First-principles data

The reaction TiCl3* → TiCl2* + Cl* (further dissociation; following TiCl4 → TiCl3* + Cl*; the grafted Ti is bonded to three Ir of the surface) on bare Ir(111) surface (surface supercell of 1.02 nm²) was studied in r2SCAN+rVV10, where its Bader charge of the reacting Ir atom at the transition state equals -0.32 e, its Bader charge of the reacting Ti atom at the transition state equals 1.74 e and its Bader charge of the reacting Cl atom at the transition state equals -0.46 e.
Within r2SCAN+rVV10, the etch step Cl2(g) → 2 Cl (each on 1 Ir) (Cl2 breaking its Cl-Cl bond) on pristine IrO<sub>2</sub>(110) surface (cell area 1.20 nm²) (remark: the saddle may be that of another motion) is found to have a Bader charge of the reacting Ir atom at the transition state of 1.70 e.